Computed values

A15 Cr, (111) slab, 4.2 Å thick film
functional: r2SCAN meta-GGA
remark: doubtful
density of states N(E) averaged over approximately EF ± 0.2 eV: 0.689 states/eV per atom
spin polarization near EF: -1.19 %
largest on-site spin moment: 3.607 Bohr magnetons

potassium tantalum lead oxide (K3Ta2PbO9) (P-3m1, No. 164), rubidium at the potassium position (site 1 of 2), 1 of 6 replaced
functional: DFT (PBEsol)
substitutional energy: 0.3 eV

orthorhombic InB4Sb5 (Imm2), (100) slab, 3.7 Å thick film
functional: HSE06 hybrid DFT
computed bandgap: 1.6 eV

trigonal UCu2P2 (P-3m1), (11-20) slab, 5.8 Å thick film
functional: r2SCAN meta-GGA
remark: doubtful: the cell isn't fully relaxed
workfunction: 3.9 eV

tetragonal HfMoSi4 (P4/mmm), (110) slab, 6.8 Å thick film
functional: HSE06 hybrid DFT
workfunction: 4.1 eV

rhombohedral LaZr4Se8 (R-3m), Hf_Zr (site 2 of 2), substituted fraction x = 1/16
functional: DFT (PBEsol)
substitutional energy: 0.1 eV

Zr2VS4Te2 (Cm), sheet, 1 layer
functional: GAM
remark: doubtful: it includes the strain energy of another functional's geometry
formation energy per atom: -0.7 eV atom⁻¹

monoclinic Pb2Cd2S3Te (Cm), (010) slab, 4.1 Å thick film
functional: HSEsol+SOC
CBM depth below vacuum: 3.1 eV

cubic Rh2CuSi (Fm-3m), Ni_Cu, substituted fraction x = 1/8
functional: PET-OMat-S (machine-learned potential)
substitutional energy: 0.3 eV

orthorhombic Sc2TiRu3Si3 (Amm2), (010) slab, 17.4 Å thick film
functional: DFT (PBEsol)
workfunction: 3.9 eV

trigonal RbScHgF6 (P312), O_F, O doping level: 2.78%
functional: r²SCAN+rVV10
cell spin magnetic moment: 1 Bohr magnetons
largest on-site spin moment: 0.886 Bohr magnetons

orthorhombic MgSiN2, vanadium-on-Si substitution, substituted fraction x = 1/8
functional: HSE06 hybrid DFT
computed HOMO-LUMO gap: 2.834 eV
cell spin magnetic moment: 1 Bohr magnetons
largest on-site spin moment: 0.969 Bohr magnetons

monoclinic Ba2Pt2Al3 (C2/m)
functional: PET-MAD-S 1.6 (machine-learned potential)
volume: 24 Å^3/atom

trigonal SnSiBi2Te6 (P31m)
functional: TASK
remark: doubtful
average electron effective mass: 0.26 mₑ

PbO (P63mc), sheet, 1 layer
functional: r²SCAN+rVV10
formation energy per atom: -1.1 eV atom⁻¹

tetragonal WMn2Si (P4/mmm)
functional: HSE12
computed HOMO-LUMO gap: 0.000 eV

SrNi4O8 (R-3m)
functional: optB88-vdW
remark: doubtful: it includes the strain energy of another functional's geometry
formation energy per atom: -1.4 eV atom⁻¹

monoclinic Pb3S2Se (Cm)
functional: WC
computed max. energy gap near EF: 0.406 eV
computed HOMO-LUMO gap: 0.406 eV

Sr2PtCd3Ga4 (P-4m2)
functional: HSE06 hybrid DFT
density of states N(E) averaged over approximately EF ± 0.4 eV: 0.356 states/eV per atom

SiO2 (P6322), Mg substituting for Si, 25% Mg
functional: r2SCAN meta-GGA
a-axis length: 5.191 angstrom
lattice parameter c: 9.359 angstrom
average of the 4 shortest interatomic distances from the doping site: 1.918 angstrom
relative change in volume per atom: 16.08 %

triclinic Hf5C3Sn2 (P-1), neutral Sn_Hf (site 2 of 3), supercell size: 30 atoms
functional: OFR2
density of states N(E) averaged over approximately EF ± 0.4 eV: 0.309 states/eV per atom

tetragonal FeCo3Al2 (P4/mmm), Cu_Co (8-fold site), substituted fraction x = 1/12
functional: DFT (PBEsol)
a-axis length: 2.839 angstrom
lattice parameter c: 8.463 angstrom
average of the 8 shortest interatomic distances from the doping site: 2.500 angstrom
relative change in volume per atom: 1.249 %

tetragonal LiPdH (P4/mmm), (110) slab, 21.4 Å thick film
functional: r²SCAN+SOC
density of states N(E) averaged over approximately EF ± 0.2 eV: 0.130 states/eV per atom

monoclinic Mo3S2Se3Te (Cm)
functional: HSE06+D3(BJ)
computed bandgap: 1.3 eV

TiMnRuAl (F-43m), (110) surface, 4.2 Å film
functional: WC
remark: doubtful: it includes the strain energy of another functional's geometry
surface energy: 2.4 J m⁻²

tetragonal ScZrIn (I4mm), (100) slab, 6.6 Å thick film
functional: HSE06 hybrid DFT
remark: doubtful: it includes the strain energy of another functional's geometry
surface energy: 1.6 J m⁻²

rhombohedral Mn2Cr3AlSe8 (R-3m), neutral Mn_Cr, supercell size: 28 atoms
functional: mTASK
cell spin magnetic moment: 39 Bohr magnetons
largest on-site spin moment: 4.551 Bohr magnetons

trigonal Cs2SiH6 (P-3m1)
functional: DFT (PBEsol)
average electron effective mass: 0.39 mₑ

ScCuOS (R-3m), (11-20) surface, 9.0 Å film
functional: HISS
computed minimum direct band gap: 2.676 eV

orthorhombic Ca5Zn2Sb (Fmmm), neutral V_Sb, relative to the pure elements, supercell of 32 atoms
functional: DFT (PBEsol)
defect formation energy: 2.9 eV

rock-salt PbTe (Fm-3m), Zn substituting for Pb, 1 in 16
functional: r²SCAN+rVV10
computed max. energy gap near EF: 0.948 eV
computed HOMO-LUMO gap: 0.948 eV
experimental value: undoped PbTe (Fm-3m): band gap 0.31 eV (direct)

tetragonal Ir2CuO6 (P42/mnm), (100) slab, 8.9 Å thick film
functional: DFT (PBEsol)
density of states N(E) averaged over approximately EF ± 0.2 eV: 0.652 states/eV per atom